First-principles data

Calculations on CsMo₃S₆ (P6̄2m) with r2SCAN+rVV10 yield an energy of formation of -1.02 eV/atom.